{"formula": "wurtzite AlN with 33.3% Lu on the cation sublattice", "case": "(0001) film, biaxial strain ε = -1%, one Al₃₂Lu₁₆N₄₈ quasirandom cell, no domain walls", "xc": "r²SCAN", "remark": "not checked against measurements", "piezoelectric constant e33 [C/m²]": 1.81, "piezoelectric constant e31 [C/m²]": -0.72, "piezoelectric constant e15 [C/m²]": -0.37, "piezoelectric constant e31,f of a clamped film [C/m²]": -1.65}
{"formula": "sublimation 1/2 Ti2(C6H18N4Si)2(NMe2)4(s) → TiC10H30N6Si(g) (C6H18N4Si has SMILES CN(C)[Si]([N-2])(N(C)C)N(C)C)", "case": "molecular crystal, sp. gr. P1̄, Z(primitive) = 1", "xc": "r²SCAN-D4//rev-vdW-DF2", "remark": "the same calculation in rev-vdW-DF2 missed its lab check on differences between like compounds", "static sublimation energy (no vibrations) [kJ/mol]": 307.2, "sublimation enthalpy at 298 K [kJ/mol]": 303.1}
{"formula": "amorphous SiO₂ with 4.1 OH per 100 Å² of surface", "case": "RuO4 adsorbed on a full inhibitor layer of butyl(dimethylamino)dimethylsilane (bound by SiMe2(nBu)(NMe2) + H* → SiC6H15* + C2H7N; 2.1 per nm²), in-plane cell area 1.45 nm², pressure of the gas 10 Pa", "xc": "transition-state theory on r²SCAN+rVV10", "remark": "not checked against measurements; one patch of a glass that a learned potential made; the slab has a lower form; with estimated vibrations", "log10 of the equilibrium fractional coverage by the intact molecule, ignoring reactions (250 °C)": -6.4}
{"formula": "the gas-phase reaction WF5 → WF4 + F", "xc": "ωB97M-V//PBE0-D3(BJ)", "bond dissociation enthalpy at 298 K [kJ/mol]": 443.8, "Gibbs energy of reaction at 298 K and 1 bar [kJ/mol]": 409, "Gibbs energy of reaction at 500 K and 1 bar [kJ/mol]": 385, "Gibbs energy of reaction at 700 K and 1 bar [kJ/mol]": 360}
{"formula": "nickel disilicide", "sg": "Fm3̄m", "case": "Ni-on-Si antisite (NiSi)", "xc": "PBEsol + defect scattering theory", "remark": "not checked against measurements; the real crystal may never be dilute in its defects", "residual resistivity in the dilute limit [μΩ cm per at.%]": 12.0}
{"formula": "gaseous c-C3H6", "case": "name: cyclopropane", "xc": "ωB97M-V without VV10//ωB97X-D3(BJ)", "dipole moment [D]": 0.00, "mean static electronic polarizability [Å³]": 5.42}
{"formula": "amorphous In-Ga-Zn-O (In:Ga:Zn = 5:1:3)", "case": "O atom (bonded to 3 In and 1 Zn; 3.53 Å from the defect) at an O vacancy (charge +2; the missing O was bonded to 3 In and 1 Zn; nearest metals Zn at 2.1 Å, In at 2.5 Å, In at 2.8 Å, In at 2.9 Å and Zn at 3.2 Å)", "xc": "r²SCAN", "remark": "such values missed their lab check; a learned potential made the glass; includes a lasting rearrangement of the glass", "quadrupole coupling C_Q of ¹⁷O [MHz]": -3.16, "field-gradient asymmetry η": 0.55}
{"formula": "AlN(101̄0) (clean surface)", "case": "surface Al atom (bonded to 3 N, and to S of the adsorbate; 0.1 Å above the adsorbate-free surface's top heavy atom) beside reacted H2S (split into SH (on Al) and H (on N)), at a coverage of 1.08/nm²", "xc": "r²SCAN ΔSCF on r²SCAN+rVV10 geometries", "remark": "its lab check passed, but had no case like this; other products may be lower", "core-level Al 2p3/2 binding-energy shift (relative to the substrate's own line) [eV]": 0.52, "initial-state part of the Al 2p3/2 shift (relative to the substrate's own line) [eV]": 0.40, "final-state (screening) part of the Al 2p3/2 shift (relative to the substrate's own line) [eV]": 0.12}
{"formula": "near-interface V_As at the cation-terminated In₀.₅Ga₀.₅As(001)/Al₂O₃ interface", "case": "(2 Ga, 2 In)-coordinated site in In₀.₅Ga₀.₅As, d = 4.8 Å from interface 2, lower cation-terminated (001) face in contact with Al₂O₃", "xc": "HISS", "remark": "one site in one model; one charge is only metastable; the defect moves or rebonds away from this site; includes a wider rearrangement of the stack; not converged with the cell's size; the same calculation in HSE06 missed its lab check", "transition level above valence band of In0.5Ga0.5As (-2/-3) [eV]": 1.15}
{"formula": "pair of neutral Ga and Pb atoms in vacuum", "case": "different orbitals for different spins, lowest state found", "xc": "scalar-relativistic MP2", "remark": "unlike r2SCAN's", "net number of unpaired spins (2 Å apart)": 3}
{"formula": "a-WO₃ with 4.1 OH/nm² (W native oxide model)", "case": "reaction O-[C3H9Si]* + HfCl4 → O-HfCl3* + [C3H9Si]Cl at a full inhibitor layer of (dimethylamino)trimethylsilane (bound by SiMe3(NMe2) + H* → SiC3H9* + C2H7N; 2.7 per nm²), in-plane cell area 1.46 nm², pressure of the gas 10 Pa", "xc": "transition-state theory on HSE06-D3(BJ)//r²SCAN+rVV10", "remark": "not checked against measurements; from a constrained structure, not a true saddle; one patch of a glass that a learned potential made; with estimated vibrations", "log10 of the rate constant of the reaction from the adsorbed state in s⁻¹ (250 °C)": -8.9}
{"formula": "amorphous-phase InGaZnO₄", "case": "Zn atom (bonded to 4 O and 1 H; to 4 O without the defect; 1.82 Å from the defect) at interstitial H (charge -1; as H on metal; nearest metals Ga at 1.6 Å, Zn at 1.8 Å, Zn at 2.9 Å, Ga at 3.1 Å and Zn at 3.5 Å)", "xc": "LAK on r²SCAN geometries", "remark": "such values missed their lab check; a learned potential made the glass; usually not the lowest form at this charge; includes a lasting rearrangement of the glass; the sign means little, as η is near 1", "quadrupole coupling C_Q of ⁶⁷Zn [MHz]": -12.7}
{"formula": "amorphous In-Ga-Zn-O (In:Ga:Zn = 2:1:1)", "case": "In atom (bonded to 6 O; 3.98 Å from the defect) at an O vacancy holding one H (charge +1; as H on metal; the missing O was bonded to 2 In and 2 Zn; nearest metals Zn at 2.0 Å, In at 2.2 Å, In at 2.2 Å, Zn at 2.5 Å and Zn at 3.5 Å)", "xc": "r²SCAN", "remark": "such values missed their lab check, which had only other elements; a learned potential made the glass", "quadrupole coupling C_Q of ¹¹⁵In [MHz]": 203, "field-gradient asymmetry η": 0.73}
{"formula": "outward diffusion of H at the Mo(110) surface", "case": "the most weakly bound atom of an adsorbed layer of 14.3 H atoms/nm² (8 per cell), with the others left on the surface, from its most stable site 2.15 to 4.3 Å deep to that up to 2.15 Å deep, no tunneling", "xc": "r²SCAN+rVV10 + harmonic transition-state theory on rescaled rev-vdW-DF2 geometries and vibrations", "remark": "not checked against measurements", "log10 of the rate constant in s⁻¹ (200 °C)": 10.1, "log10 of the rate constant in s⁻¹ (300 °C)": 10.7, "log10 of the rate constant in s⁻¹ (400 °C)": 11.1}
{"formula": "Cu₃Pt", "sg": "Pm3̄m", "case": "(001)-oriented single crystal, current in the (001) plane at 90° to [100], completely diffuse boundary scattering at the surfaces", "xc": "r²SCAN + a Boltzmann size-effect model", "remark": "not checked against measurements; its bulk resistivity comes from a calculation that missed its lab check", "square-wire resistivity at 295 K (5 nm wide) [μΩ cm]": 17.1, "square-wire resistivity at 295 K (10 nm wide) [μΩ cm]": 10.4, "square-wire resistivity at 295 K (20 nm wide) [μΩ cm]": 6.83}
{"formula": "gallium mononitride", "sg": "P6₃mc", "case": "As substituting for N at a mixed (a+c) threading dislocation, slip vector 1/3⟨11-23⟩, slip plane (11̄00), line sense [0001], minimum-energy core found, single defect in a cell 10.4 Å long along the line", "xc": "HSE06 on r²SCAN geometries", "remark": "not checked against measurements", "most stable charge state (at the core, Fermi level at mid-gap) [e]": 0.00, "most stable charge state (in the bulk, Fermi level at mid-gap) [e]": 0.00, "transition level above the bulk valence band (+2/+1, at the core) [eV]": 1.33, "transition level above the bulk valence band (+1/0, at the core) [eV]": 1.33, "transition level above the bulk valence band (+1/0, in the bulk) [eV]": 0.36}
{"formula": "YAl3N4", "sg": "Cm", "case": "Si on N's site, an ordered alloy, on the 2a site with 4 Al neighbours at a mean 2.02 Å", "xc": "HSE", "remark": "a lower state may be missing; not checked against measurements", "zero phonon line (hole capture at charge -1) [eV]": 2.01, "relaxation energy (hole capture at charge -1) [eV]": 0.58, "mean phonon energy (hole capture at charge -1) [meV]": 68, "lower bound on the Huang Rhys factor (hole capture at charge -1)": 8.6, "classical barrier to nonradiative capture (hole capture at charge -1) [eV]": 0.87, "emission peak if radiative (hole capture at charge -1) [eV]": 1.43}
{"formula": "Al₃Zr₄", "sg": "P6/mmm", "case": "Al vacancy defect (VAl)", "xc": "RPBE", "remark": "the same calculation in r2SCAN missed its lab check on diffusion in compounds; a lower path may exist", "migration barrier (along c) [eV]": 6.18, "activation energy of diffusion, formation plus migration (along c, stoichiometric crystal at 300 °C) [eV]": 8.09}
{"formula": "bare, unpassivated (001) surface of the C54 polymorph of TiSi₂", "case": "F atom (bonded to C; F-C 1.30 Å) of intact adsorbed hexafluorobutadiene, at a coverage of 0.64/nm²", "xc": "RPBE ΔSCF on r²SCAN+rVV10 geometries", "remark": "its lab check passed, but had no case like this; the thin slab distorts; the surface is metastable, as it has a lower form; at best metastable, as a reacted form is lower; a charge-transfer final state, so the main line may lie higher", "core-level F 1s binding energy (from the Fermi level, calibrated to one measured line) [eV]": 688.94}
{"formula": "a Si dangling bond (backed by three C) near the interface of SiO2 on the polar faces of 4H-SiC", "case": "0.8 Å into the 4H-SiC from interface 1, the Si face, (0001), of 4H-SiC against SiO2, total charge -1, reaction: Si-H → H in one of that atom's back bonds", "xc": "HISS", "remark": "one path at one site in one model; the bonds that change differ from those named; the same calculation in HSE06 missed its lab check", "energy of the transition state relative to the neutral passivated site alone and an electron at the conduction edge of 4H-SiC [eV]": 3.62, "energy of the final state relative to the neutral passivated site alone and an electron at the conduction edge of 4H-SiC [eV]": 3.17}
{"formula": "rhombohedral yttrium oxide fluoride", "sg": "R3̄m", "case": "Mo incorporated on the Y sublattice (MoY)", "xc": "HSE", "distance from the Mo atom to its nearest neighbour, O (charge +3) [Å]": 1.77, "displacement of the Mo atom from the lattice site (charge +3) [Å]": 0.27, "distance from the Mo atom to its nearest neighbour, O (charge +2) [Å]": 1.81, "displacement of the Mo atom from the lattice site (charge +2) [Å]": 0.24, "distance from the Mo atom to its nearest neighbour, O (charge +1) [Å]": 1.94, "displacement of the Mo atom from the lattice site (charge +1) [Å]": 0.20}
{"formula": "reaction HCl* → Cl* + H* on Si-terminated tetragonal MoSi2(112) precovered with 4.8 Si per nm²", "case": "surface cell area 1.24 nm²", "xc": "harmonic transition-state theory on rev-vdW-DF2", "remark": "this method missed its lab check on clean surfaces' barriers", "log10 of the forward rate constant in s⁻¹ (200 °C)": 10.6, "log10 of the forward rate constant in s⁻¹ (300 °C)": 10.8, "log10 of the forward rate constant in s⁻¹ (400 °C)": 10.9, "log10 of the reaction probability per collision from the gas (300 °C)": -0.5}
{"formula": "4H-carborundum", "case": "N–H complex (N_C–Hᵢ), 4H polytype, charge +1, spin 1/2, on the quasi-cubic site of C, about Cs symmetry, nucleus: Si with 4 C at 1.88 to 1.90 Å, 3.94 Å from the atom with the most spin, mean of 2 alike", "xc": "DD-PBE0 on HSE06 geometries", "remark": "this charge is never the stable one; the isotropic part lacks core polarization", "isotropic ²⁹Si hyperfine coupling a [MHz]": -27.8, "axial ²⁹Si hyperfine coupling b (A∥ = a + 2b) [MHz]": -4.27}
{"formula": "Rh/Rh(111), single adatom at an A-type step with alternating Rh and Sb edge atoms", "xc": "r²SCAN+rVV10", "remark": "this method missed its lab check on barriers; the adatom is metastable, as it's lower once it enters or rearranges the surface; the slab's magnetism may be an artefact; the added element's arrangement is assumed", "hopping barrier on the upper terrace [eV]": 0.109, "hopping barrier along the step's foot [eV]": 0.631, "barrier for descending the step by a hop, from its upper edge [eV]": 0.646, "Ehrlich-Schwoebel barrier by a hop (descent saddle less terrace saddle) [eV]": 0.879, "barrier for descending the step by exchange, from its upper edge [eV]": 0.004, "Ehrlich-Schwoebel barrier by exchange (descent saddle less terrace saddle) [eV]": 0.237}
{"formula": "N_O in a-Ga₂O₃", "case": "at the oxygen site whose three bonds to gallium measured 1.84, 1.84 and 1.91 Å before defect formation", "xc": "r²SCAN", "remark": "a learned potential made the glass; not checked against measurements, and a related check on crystals missed; one site in one model; may include the glass's own relaxation", "transition level above valence band (+1/-1) [eV]": 0.74}
{"formula": "Y:ZrO₂ (polar Pca2_1, 12.5% cation substitution, adjacent cation planes ⊥ a filled in sequence, compensating vacancies on 3.12% of O sites)", "case": "Zr₂₈Y₄O₆₂ cell at zero stress, coherent polarization reversal in which polar layers become spacers and vice versa", "xc": "HSE06 on r²SCAN+rVV10 geometries", "remark": "not checked against measurements; the polar phase is strongly distorted", "switching barrier [meV per formula unit]": 44.5}
{"formula": "bare Cu(100) substrate", "case": "ordered monolayer of the alkyne C10H18 (R-C≡CH → RCC* + ½ H2, R = octyl), 5.26 molecules per square nanometre, with 2 in the computational cell", "xc": "rev-vdW-DF2", "remark": "this kind of calculation missed its lab check; such changes were mostly too negative", "change in work function on coating [eV]": -1.99}
{"formula": "wurtzite polymorph of GaN with As substituting for 8.33 of every 100 anions", "case": "Ga₄₈N₄₄As₄ cell at its equilibrium lattice parameters", "xc": "r²SCAN", "remark": "not checked against measurements", "static permittivity perpendicular to c (at fixed strain)": 10.51, "static permittivity along c (at fixed strain)": 12.11}
{"formula": "prereaction complex for the insertion TaI₅(g) + SiH₂(g) → Ta(SiH₂I)I₄(g)", "case": "multiplicity = 1", "xc": "ωB97X-D3(BJ)", "Ta-I distance (bond that the reaction breaks) [Å]": 2.81, "Ta-I Mayer bond order (bond that the reaction breaks)": 0.70, "Ta-Si distance (bond that the reaction forms) [Å]": 3.23, "Ta-Si Mayer bond order (bond that the reaction forms)": 0.27, "Si-I distance (bond that the reaction forms) [Å]": 2.60, "Si-I Mayer bond order (bond that the reaction forms)": 0.78}
{"formula": "Si(100)-(2×1), with one H on each dimer atom", "case": "reaction PH2(tBu) → PH2* + tBu* (opening one of the surface's Si-Si bonds; PH2(tBu) = (tert-butyl)phosphine), 1.18 nm² cell, gas at 10 Pa", "xc": "transition-state theory on r²SCAN+rVV10", "remark": "this method missed its lab check on sticking probabilities; with estimated vibrations", "log10 of the prefactor of the reaction from the adsorbed state in s⁻¹ (250 °C)": 12.1, "log10 of the rate constant of the reaction from the adsorbed state in s⁻¹ (250 °C)": -8.0}
{"formula": "monolayer MoS2, with one top S in 16 missing", "case": "etch step HCl(g) → Cl (on 1 Mo) + H (on 2 Mo) (HCl splitting its H-Cl bond, starting over Mo and S), 1.40 nm² cell", "xc": "r²SCAN+rVV10", "zero-point correction to the activation barrier (from the adsorbed state) [eV]": -0.11, "zero-point correction to the transition-state energy (relative to the separated reactants) [eV]": -0.08, "zero-point correction to the adsorption energy before reaction [eV]": 0.03, "zero-point correction to the reaction energy (from the separated reactants to the product) [eV]": 0.06}
{"formula": "germanium", "case": "vanadium at a substitutional site, q = -1, S = 2/2, without phonon–carrier scattering, n_def = 1×10²⁰ cm⁻³", "xc": "r²SCAN + T-matrix and Boltzmann transport", "remark": "this method missed its lab check on dopants that give free carriers; leaves out scattering by the defect's spin or reorientation", "lattice thermal conductivity at 200 K [W/(m K)]": 54.6, "lattice thermal conductivity at 400 K [W/(m K)]": 30.4, "lattice thermal conductivity at 600 K [W/(m K)]": 21.2}